Calculations on bis(ethylbenzene)molybdenum adsorbed on a full inhibitor layer of acetic acid (bound by AcOH + NH2* → C2H3O2* + NH3; 4.3 per nm²) on a-Si3N4 with 4.3 NH2/nm² and 4.3 NH/nm² (A = 1.16 nm², P = 10 Pa) with transition-state theory on HSE06-D3(BJ)//r²SCAN+rVV10 (remark: not checked against measurements; crowded by its periodic images; one patch of a glass that a learned potential made; the slab has a lower form; with estimated vibrations) yield a log10 of the equilibrium fractional coverage by the intact molecule, ignoring reactions (250 °C) of -5.8. With transition-state theory on optB88-vdW//r²SCAN+rVV10, we obtain for MoOF4 adsorbed on a full inhibitor layer of butanethiol (bound by BuSH → C4H9* + S* + ½ H2; 2.7 per nm²) on clean tungsten (110) surface (A = 1.48 nm², P = 10 Pa) (remark: not checked against measurements; the inhibitors move aside, over an unknown barrier; with estimated vibrations) a log10 of the equilibrium fractional coverage by the intact molecule, ignoring reactions (400 °C) of 0.0. Calculations on H2O adsorbed on a full inhibitor layer of aniline (bound by aniline + OH* → C6H6N* + H2O; 4.5 per nm²) on amorphous Al2O3 surface with an OH density of 7.2 nm⁻² (A = 1.11 nm², P = 10 Pa) with transition-state theory on ωB97M-V//r²SCAN+rVV10 (remark: r2SCAN+rVV10 missed its lab check on layers' densities and losses; one patch of a glass that a learned potential made; the slab has a lower form) yield a log10 of the equilibrium fractional coverage by the intact molecule, ignoring reactions (250 °C) of -4.5. With transition-state theory on r²SCAN+rVV10, we obtain for MoO2Cl2 adsorbed on a full inhibitor layer of ethanethiol (bound by EtSH → C2H5S* + ½ H2; 5.9 per nm²), less one molecule per cell, on clean molybdenum (110) surface (A = 1.54 nm², P = 10 Pa) (remark: not checked against measurements; it binds more strongly between the inhibitors; the adsorbed precursor is ionized, so this holds only at about one per cell; with estimated vibrations) a log10 of the equilibrium fractional coverage by the intact molecule, ignoring reactions (400 °C) of -4.0. Calculations on (cyclopentadienyl)tris(dimethylamido)hafnium adsorbed on a full inhibitor layer of 1-octanethiol (bound by OctSH → C8H17S* + ½ H2; 6.1 per nm²), less one molecule per cell, on bare Cu(111) (1.48 nm² cell, gas at 10 Pa) with transition-state theory on optB88-vdW//r²SCAN+rVV10 (remark: not checked against measurements; with estimated vibrations) yield a log10 of the equilibrium fractional coverage by the intact molecule, ignoring reactions (250 °C) of -8.3. Calculations on (cyclopentadienyl)trimethoxohafnium adsorbed on a full inhibitor layer of (dimethylamino)trimethylsilane (bound by SiMe3(NMe2) + H* → SiC3H9* + C2H7N; 2.8 per nm²), less one molecule per cell, on amorphous SiO2 surface with an OH density of 4.1 nm⁻² (A = 1.45 nm², P = 10 Pa) with transition-state theory on optB88-vdW//r²SCAN+rVV10 (remark: not checked against measurements; one patch of a glass that a learned potential made; the slab has a lower form; with estimated vibrations) yield a log10 of the equilibrium fractional coverage by the intact molecule, ignoring reactions (250 °C) of -5.9. With transition-state theory on rev-vdW-DF2//r²SCAN+rVV10, we obtain for H2 adsorbed on a full inhibitor layer of (dimethylamino)trimethylsilane (bound by SiMe3(NMe2) + H* → SiC3H9* + C2H7N; 3.9 per nm²) on amorphous Ta2O5 surface with an OH density of 4.7 nm⁻² (A = 1.27 nm², P = 10 Pa) (remark: r2SCAN+rVV10 missed its lab check on layers' densities and losses; one patch of a glass that a learned potential made; the slab has a lower form) a log10 of the equilibrium fractional coverage by the intact molecule, ignoring reactions (250 °C) of -7.2. Calculations on tricarbonyl(trimethylenemethane)ruthenium adsorbed on a full inhibitor layer of pivalic acid (bound by tBuCOOH → C5H9O2* + ½ H2; 3.9 per nm²) on pristine (100) surface of TiN (A = 1.78 nm², P = 10 Pa) with transition-state theory on r²SCAN+rVV10 (remark: not checked against measurements; its electronic state is in doubt; the reference layer relaxed to a lower form; with estimated vibrations) yield a log10 of the equilibrium fractional coverage by the intact molecule, ignoring reactions (250 °C) of -10.8. Calculations on bis(ethylcyclopentadienyl)ruthenium adsorbed on a full inhibitor layer of aniline (bound by aniline → C6H6N* + ½ H2; 1.9 per nm²) on clean ruthenium (0001) surface (A = 1.57 nm², P = 10 Pa) with transition-state theory on r²SCAN+rVV10 (remark: not checked against measurements; with estimated vibrations) yield a log10 of the equilibrium fractional coverage by the intact molecule, ignoring reactions (250 °C) of -5.2. Calculations on CF3COOH adsorbed on amorphous HfO2 surface with an OH density of 6.7 nm⁻² (A = 1.19 nm², P = 10 Pa) with transition-state theory on HSE06-D3(BJ)//r²SCAN+rVV10 (remark: not checked against measurements; one patch of a glass that a learned potential made) yield a log10 of the equilibrium fractional coverage by the intact molecule, ignoring reactions (250 °C) of -3.9.